Calculated properties

Formula, Space group, Theory, Theoretical electronic band gap [eV]
Sn4Ge4SeSTe6, "P-1, triclinic", HSE12s, 0.36